Simulation summary

Rb₄Au₂HCl (space group P2/m) / HSE06 hybrid DFT / mean distance from Rb to its 6 nearest neighbours: 3.392 Å
Cs₃RbHFBr₂ (space group Pm) / r2SCAN meta-GGA / mean distance from Rb to its 6 nearest neighbours: 3.271 Å / mean distance from Cs to its 6 nearest neighbours: 3.357 Å